First-principles data

## Pd$_{2}$PtSn$_{4}$ (space group C2/m, no. 12)
DFT (r2SCAN) results
interband ε2 (0.5 eV): 65
interband ε2 (0.75 eV): 58
interband ε2 (1 eV): 43
interband ε2 (1.25 eV): 32
interband ε2 (1.5 eV): 26
interband ε2 (2 eV): 20

## Ni$_{3}$IrSb$_{8}$ (space group P2/m, no. 10)
DFT (r2SCAN) results
interband ε2 (3 eV): 21
interband ε2 (5 eV): 8.4

## La$_{2}$PdGa$_{8}$ (space group P4/mmm, no. 123)
DFT (r2SCAN) results
interband ε2 (0.5 eV): 97
interband ε2 (0.75 eV): 54
interband ε2 (1 eV): 42
interband ε2 (1.25 eV): 40
interband ε2 (1.5 eV): 34
interband ε2 (2 eV): 30

## Ru$_{2}$Zn$_{2}$Ge (space group P4/mbm, no. 127)
DFT (r2SCAN) results
interband ε2 (3 eV): 12
interband ε2 (5 eV): 8.8